Calculated properties

## hcp Ru Σ7 (21-30)[0001] symmetrical tilt grain boundary with Ge impurity, substitutional at a Ru site 1.1 Å from the GB plane, one solute per 0.61 nm²
DFT (r2SCAN) results
remark: this method missed its lab check
segregation energy from a substitutional site in bulk Ru (negative if bound): -0.63 eV